DD-PBE0 on HSE06 geometries gives a substitutional Ag impurity at the Zr site in baddeleyite (ZrO2) (charge +2, spin 1/2, about C1 symmetry, nucleus: Zr with 7 O at 2.03 to 2.28 Å, 2.17 Å from the atom with the most spin) (remark: a lower, rearranged state exists; the isotropic part is numerically unsure by about 3 MHz; the isotropic part lacks core polarization) a ⁹¹Zr Fermi contact term A_iso of 11.1 MHz. DD-PBE0 on HSE06 geometries predicts that F on O's site next to Mg on Hf's site in HfZrO4 (Pc) (polar orthorhombic phase, Hf and Zr in alternate (001) planes, charge 0, spin 1/2, on the O site with 1 Hf and 2 Zr at a mean 2.11 Å, about C1 symmetry, nucleus: Zr with 7 O at 2.01 to 2.27 Å, 2.27 Å from the atom with the most spin) (remark: this charge is never the stable one; the isotropic part is numerically unsure by about 3 MHz; the isotropic part lacks core polarization) has a ⁹¹Zr Fermi contact term A_iso of 8.19 MHz.